First-principles data

4H-carborundum, Ir_i, 4H, q = +2, S = 1/2, approx. Cs point group; r2SCAN on HSE06 geometries (remark: this charge is never the stable one; sensitive to the k-mesh); net spin on all the C atoms 0.28 electrons; net spin on all the Ir atoms 0.44 electrons; net spin on all the Si atoms 0.28 electrons
the transition state of the gas-phase reaction MoCp2 + B(OH)(OSiH3)2 → MoH(OB(OSiH3)2)Cp2, singlet path; second reactant: a molecular model of boron's hydroxyl; surface modeled: silica; ωB97X-D3(BJ); magnitude of the imaginary frequency 1346 cm-1; total Hirshfeld charge on the first reactant's atoms 0.22 e
Cl/Ge(001)-(2×1), reaction PH3(g) + Cl* → PH2* + HCl(g) (exchange with a surface group; the two bonds swap partners) at a surface Ge atom, 2.56 nm² surface cell; RPBE//r2SCAN+rVV10 (remark: not checked against measurements); adsorption energy before reaction (negative if bound) 0.44 eV; reaction energy (from the separated reactants to the separated products) 0.23 eV; reaction energy (from the separated reactants to the adsorbed products, before desorption) 0.91 eV; desorption energy of the gaseous product -0.67 eV
Si DB with Si_2O backbonding near the HfSiO4/Si(001) interface, 0.7 Å into the Si from interface 1, the upper (001) face of Si against HfSiO4, total charge 0, reaction: Si• + HF → Si-F + H; DFT (r2SCAN) (remark: one path at one site in one model; the released atom ends up bonded, not free; not checked against measurements); forward barrier 0.97 eV; reverse barrier 1.85 eV; reaction energy (final less initial state) -0.88 eV